HSE06 hybrid DFT gives TlSbS4 [P4/nbm, tetragonal] a calculated band gap of 0.4 eV.

HSE06 hybrid DFT gives Pb2PoO6Te [P2_1, monoclinic] a calculated band gap of 3.4 eV.

r2SCAN meta-GGA gives Cs3In5Ga4 [I-4m2] a calculated band gap of 0.3 eV.

r2SCAN meta-GGA gives the lithium hafnium molybdenum nitride Li10Hf2MoN8 [P2_1/m, monoclinic] a calculated band gap of 2.5 eV.

r2SCAN+rVV10 gives intermetallic HgBi [P4/mmm, tetragonal] (ISPIN = 1) a calculated band gap of 0.0 eV.

HSE06 hybrid DFT gives bismuth zinc titanate (Bi2ZnTiO6) [I4mm, tetragonal] a calculated band gap of 2.7 eV.

Experiment gives GeO2 (rutile, P42/mnm) a band gap of 4.68 eV. r2SCAN+rVV10 predicts that germania (GeO2) [P-3m1, trigonal] has a calculated band gap of 4.0 eV.

GW (G₀W₀@r2SCAN) predicts that PtPdSBr2 [Cm, monoclinic] (start: r²SCAN) has a calculated band gap of 1.5 eV.

HSE06 hybrid DFT gives the zinc gallium tantalum nitride Zn2GaTaN4 [I-4, tetragonal] a calculated band gap of 3.7 eV.

HSE06 hybrid DFT predicts that Sr2BaSiO5 [I4/mcm, tetragonal] has a calculated band gap of 5.4 eV.

Experiment gives AgGaSnSe4 (tetragonal) a band gap of 1.7 eV. HSE06 hybrid DFT gives AgGaSnSe4 [I-4] a calculated band gap of 1.9 eV.

HSE06 hybrid DFT predicts that BiCaO2Br [P2_1/m, monoclinic] has a calculated band gap of 4.6 eV.

HSE06 hybrid DFT gives ZnHgAsO4 [C2/m, monoclinic] a calculated band gap of 3.8 eV.

r2SCAN meta-GGA gives Sn4P3 [R-3m] a calculated band gap of 0.0 eV.

an optimally tuned hybrid with spin-orbit coupling predicts that zircon-type scandium arsenate has a calculated band gap of 7.1 eV.

r2SCAN+rVV10 gives LiTe3 [Im-3m] a calculated band gap of 0.0 eV.